Simulation summary

With RPBE//rev-vdW-DF2, we obtain for the dissociation step BO(a) → B(a) + O(a) on Ni2Si(100) (δ phase, Ni termination, b < a < c) an activation barrier relative to the adsorbed reactant of 2.16 eV.
With binary-encounter-Bethe (BEB) theory on Hartree-Fock orbitals with an ωB97M-V threshold, we obtain for gaseous Ta(OMe)5 (name: pentamethoxotantalum) (remark: not checked against measurements; Hartree-Fock's electronic state may differ from DFT's) a Maxwellian electron-impact ionization rate coefficient at Te = 2 eV of 3.8e-16 m³/s, a Maxwellian electron-impact ionization rate coefficient at Te = 3 eV of 3.4e-15 m³/s, a Maxwellian electron-impact ionization rate coefficient at Te = 5 eV of 2.5e-14 m³/s and a Maxwellian electron-impact ionization rate coefficient at Te = 10 eV of 1.5e-13 m³/s.
Calculations on oxygen interstitial (O_i) in low-density amorphous InGaZnO4, density 4.75 g/cc (at a site where it rests at charge 0 as a peroxide ion, with O bonded to In at 2.17 Å, In at 2.25 Å, and O bonded to Zn at 2.09 Å, In at 2.16 Å, Fermi level at the conduction band minimum, against ½O2) with HSE06 (remark: a learned potential made the glass; not checked against measurements, and a related check on crystals missed; one site in one model) yield an E_form, charge state 0 of 0.46 eV.
Calculations on an adlayer of CH3O on Si-terminated TiSi(210) (axes b < c < a) (0.97 nm² cell) with rev-vdW-DF2 (remark: the surface itself rearranges; at best metastable in rev-vdW-DF2; may be far too high, as forms that rebuild the surface were set aside) yield a Φ at 14.4 adsorbates per nm² of 2.30 eV and a q_Bader per adsorbate (average, 14.4 nm⁻²) of -0.80 e.